DFT results

Cs<sub>2</sub>SiAs<sub>2</sub> [#72] was studied in DD-RSH-CAM with spin-orbit coupling, where its calculated excess of the least direct gap over the band gap by DD-RSH-CAM equals 0.39 eV.

breyite (CaSiO<sub>3</sub>) was studied in DD-RSH-CAM, where its calculated excess of the least direct gap over the band gap by DD-RSH-CAM equals 0.00 eV.

AgZn<sub>2</sub>InSe<sub>4</sub> [#121] was studied in DD-RSH-CAM with spin-orbit coupling, where its calculated excess of the least direct gap over the band gap by DD-RSH-CAM equals 0.00 eV.

Within DD-RSH-CAM with spin-orbit coupling, KNaLaTaO<sub>5</sub> [#129] is found to have a calculated excess of the least direct gap over the band gap by DD-RSH-CAM of 0.07 eV.

GeSiO<sub>4</sub> [#82] was studied in DD-RSH-CAM with spin-orbit coupling, where its calculated excess of the least direct gap over the band gap by DD-RSH-CAM equals 0.10 eV.

RbAlF<sub>4</sub> [#127] was studied in DD-RSH-CAM with spin-orbit coupling, where its calculated excess of the least direct gap over the band gap by DD-RSH-CAM equals 0.18 eV.

Within DD-RSH-CAM with spin-orbit coupling, YInO<sub>3</sub> [#148] is found to have a calculated excess of the least direct gap over the band gap by DD-RSH-CAM of 0.30 eV.

langbeinite-type Cs<sub>2</sub>Ca<sub>2</sub>Be<sub>3</sub>F<sub>12</sub> was studied in DD-RSH-CAM with spin-orbit coupling, where its calculated excess of the least direct gap over the band gap by DD-RSH-CAM equals 0.00 eV.